{"formula": "CaAg3Si2", "sg": "Cmmm, #65", "xc": "HSE", "average DOS within approximately ±0.2 eV of the Fermi level [states/eV per atom]": 0.260}
{"formula": "TiV2Mn3", "sg": "P4/mmm, #123", "case": "lattice fixed to that of TiNb2Mn3", "xc": "GGA-PBEsol", "remark": "doubtful", "total magnetic moment per atom [μ_B/atom]": 0.13}
{"formula": "Hf2NbSe2Te4", "sg": "P3m1", "xc": "rVV10", "average DOS within approximately ±0.2 eV of the Fermi level [states/eV per atom]": 0.427, "G_H [GPa]": 22.26, "modulus of elasticity (Hill average) [GPa]": 54.68, "elastic stiffness coefficient c11 [GPa]": 91.91, "elastic stiffness coefficient c12 [GPa]": 19.68, "elastic stiffness coefficient c13 [GPa]": 13.09}
{"formula": "FeRu2Co3Ga6", "sg": "C2/m", "xc": "GGA-PBEsol", "average volume per atom [Å3/atom]": 12.2}
{"formula": "ZrWMo2Si8", "sg": "P4/mmm, #123", "xc": "HSE", "remark": "without LO-TO splitting", "top zone-centre optical mode [1/cm]": 450}
{"formula": "HfMoSn2S8", "sg": "C2/m, #12", "xc": "r2SCAN+SOC", "average volume per atom [Å3/atom]": 23.1}
{"formula": "ordered Rb2S0.5Se0.5", "sg": "P4/mmm, #123", "xc": "r²SCAN", "theoretical energy gap [eV]": 2.25}
{"formula": "Rb2AuAgTe2", "sg": "C2/m", "xc": "HSE", "theoretical smallest direct gap [eV]": 2.316}
{"formula": "BaPdO3", "sg": "Pm-3m, #221", "xc": "r²SCAN", "average DOS within approximately ±0.2 eV of the Fermi level [states/eV per atom]": 1.006, "energy relative to the P63mc phase [meV per atom]": 161.6}
{"formula": "Fe2Pt3Co", "sg": "C2/m, #12", "xc": "r²SCAN", "average DOS within approximately ±0.2 eV of the Fermi level [states/eV per atom]": 0.394, "spin polarisation of the electronic states near the Fermi level [%]": -36.09, "largest on-site spin moment [μB]": 3.407}
{"formula": "ZrNi2Sb", "sg": "P63/mmc", "xc": "GGA-PBEsol", "average DOS within approximately ±0.2 eV of the Fermi level [states/eV per atom]": 0.743}
{"formula": "Sc3GaAl2N6", "sg": "P3m1, #156", "xc": "r²SCAN", "remark": "doubtful", "harmonic mean of the directional hole effective masses [m₀]": 0.868}